* NbSe₂ (space group P6₃/mmc, No. 194): LDA D(E) averaged from about 0.4 eV below to about 0.4 eV above E_F 0.592 states/eV per atom
* Mg₃H₂Cl₄, (100) slab, thickness: approx. 7 Å, indexing: ordered cell, substitution: Br for outermost Cl: PBEsol valence band maximum below the vacuum level 7.2 eV
* SnGe₄STe₄ (space group R3m, No. 160): PBE calculated bandgap 0.6 eV
* TaP (space group P6̄m2, No. 187), (112̄0) facet, thickness t = 8.3 Å: LDA electron work function 4.5 eV
* CoNiGeSi (space group P2₁, No. 4), (100) facet, thickness t = 9.1 Å: r2SCAN+rVV10 calculated bandgap 0.0 eV
* Cu₃AgSO (space group R3m, No. 160): MACE-MPA-0 (machine-learned potential) (remark: doubtful: it relaxed to a cell whose proportions differ from the given one's by over 8%) average volume per atom 18 Å³ per atom
* Y₄Ni₃PtSb₄ (space group P4̄3m, No. 215): r2SCAN+rVV10 Voigt–Reuss–Hill shear modulus 59.90 GPa, aggregate Young's modulus Y (VRH) 150.6 GPa, maximum zone-centre phonon frequency ω_max of the modelled cell 220.9 cm⁻¹, alloy formation enthalpy from the F4̄3m parent compounds YNiSb and YPtSb 10.48 meV atom⁻¹, VRH Poisson's ratio 0.257, polycrystalline longitudinal sound velocity 4.854 km s⁻¹
* Zr₂Ti₂S₅Se₃, two-dimensional crystal: SevenNet-0 (machine-learned potential) formation energy per atom -1.3 eV atom⁻¹
* In₂Ga₃As₅ (space group R3m, No. 160), (112̄0) facet, thickness t = 8.2 Å: LDA calculated bandgap 1.0 eV [measured: Ga0.6In0.4As (alloy, F-43m): band gap = 0.9 eV (polycrystal, direct, n-type, extrapolated to 0 K, optical absorption)]
* YTaC₂ (space group R3̄m, No. 166): r2SCAN D(E) averaged from about 0.4 eV below to about 0.4 eV above E_F 0.162 states/eV per atom
* TlAlPAs (space group P3m1): PBEsol calculated energy separation between the highest filled and lowest empty states 0.000 eV, calculated largest E_g near the Fermi energy 0.407 eV
* CoAgCu2Al6 (space group P3m1), Cd substituting for Cu (next to 3 Ag and 8 Al), 1 in 6: PBEsol D(E) averaged from about 0.4 eV below to about 0.4 eV above E_F 0.244 states/eV per atom
* TaNbN (space group P3m1), (11-20) surface, 7.7 Å film: PET-MAD-S 1.6 (machine-learned potential) E_surf 2.9 J/m²
* Ta₂NbVO₁₀ (space group Pm, No. 6): PBEsol (remark: doubtful: the cell and its end members may not have kept one structure) alloy formation enthalpy from the P2/m parent compounds TaNbO₅ and TaVO₅ 18.51 meV atom⁻¹
* GeSSe, neutral vacancy on the sulfur sublattice (V(S)) in a sheet, 36-atom cell, chemical potentials of the pure elements: MACE-MPA-0 (machine-learned potential) defect formation enthalpy ΔH_f 0.4 eV
* Cd₂HgZn₃Se₃Te₃ (space group P31m, No. 157): Stillinger-Weber (force field) aggregate shear-wave velocity V_S 1.913 km s⁻¹, Debye temperature Θ_D from the average sound velocity 210.5 K